Calculated properties

Within HSE06, ScAlN2 (space group P4/mmm) (+2.4% biaxial strain in the (001) plane) is found to have a calculated band gap of 1.90 eV.
Within BEEF-vdW, O4PbSi (space group P2/c) is found to have a calculated band gap of 0.40 eV.
TaIr2Ga (space group I4/mmm) was studied in HSE12s, where its calculated band gap equals 0.00 eV.
AlCu2Mn (space group Fm-3m) (in the MnNi2Al lattice) was studied in PBEsol+DMFT, where its calculated band gap equals 0.00 eV. Experiment gives unstrained AlCu2Mn (Heusler, Fm-3m) a band gap of 0 eV (metallic, no gap).
Within PBEsol, HfIn2Zn3 (space group P4/mmm) is found to have a calculated band gap of 0.00 eV.
Al4AsNP2 (space group Pm) was studied in r²SCAN+rVV10, where its calculated band gap equals 0.20 eV.
Within r2SCAN, AuBaSn (space group P63/mmc) (-0.75% biaxial strain parallel to (11-20)) is found to have a calculated band gap of 0.00 eV.
GeI2Sr4Te (space group P2/m) (+3% axial strain in the [100] direction) was studied in HSE06, where its calculated band gap equals 0.70 eV.